DFT results

r2SCAN predicts that the F-43m SiGe host with cadmium incorporated at 3.12% of the germanium lattice positions (7.3×10²⁰ cm⁻³) (periodically doped ordered alloy, neutral dopants in the -43m-symmetric configuration, cell held at the pristine r2SCAN size and shape) (remark: not checked against measurements) has a mean nearest-neighbor distance of Cd of 2.500 Å, a displacement of Cd from the lattice site of 0.00 Å and a mean nearest-neighbor distance of the replaced atom in the undoped host of 2.402 Å.